Within PET-OMat-S (machine-learned potential), Al5B3N8 [Cm, #8] is found to have an energy of formation of -1.1 eV per atom.
AlCTiW [R3m, #160] was studied in MACE-MPA-0 (machine-learned potential), where its energy of formation equals -0.4 eV per atom.